Formula, Space group, Method, Shear modulus [GPa], Young's modulus [GPa]
PrSi₂ (praseodymium disilicide), I4₁/amd, r²SCAN, 33, 89